Computed values

## TiSc$_{2}$Ag$_{2}$S$_{6}$ [P-31m, trigonal], conduction-band electrons
HSE06 + spin-orbit coupling results
(PF/τ)_max (300 K): 14 ×10¹⁰ W/(m K² s)
(PF/τ)_max (600 K): 32 ×10¹⁰ W/(m K² s)
(PF/τ)_max (900 K): 46 ×10¹⁰ W/(m K² s)

## CuNd₃S₇Si [P6₃, hexagonal], T = 600 K
r²SCAN results
median mean free path of heat-carrying phonons: 21 nm
κ-weighted median phonon speed: 2.6 km/s
thermal-conductivity-weighted median phonon lifetime: 8.3 ps

## Hf$_{3}$Sr$_{4}$O$_{10}$ [I4/mmm, tetragonal], holes
HSE06 + spin-orbit coupling results
Seebeck coefficient (1e+18 cm⁻³ doping, 900 K): 827 uV/K
Seebeck coefficient (1e+19 cm⁻³ doping, 900 K): 629 uV/K
Seebeck coefficient (1e+20 cm⁻³ doping, 900 K): 431 uV/K
Seebeck coefficient (1e+21 cm⁻³ doping, 900 K): 241 uV/K

## LiInI$_{4}$O$_{12}$ [P-1, triclinic], holes
HSE06 + spin-orbit coupling results
(PF/τ)_max (300 K): 5.9 ×10¹⁰ W/(m K² s)
(PF/τ)_max (600 K): 9.8 ×10¹⁰ W/(m K² s)
(PF/τ)_max (900 K): 13 ×10¹⁰ W/(m K² s)